Simulation summary

Formula & Space group & Functional & Remark & KLaMg₂O₄–RbLaMg₂O₄ mixing energy (P4/mmm endmembers as reference) [meV per atom] \\
\hline
RbKLa2Mg4O8 & I4/mmm & MACE-MPA-0 (machine-learned potential) & doubtful: the cell and its end members may not have kept one structure & 1.710 \\